{"compound": "ZrTi3Zn4", "space_group": "P4mm", "method": "DFT (PBEsol)", "ρ(300 K) [μΩ cm]": 37}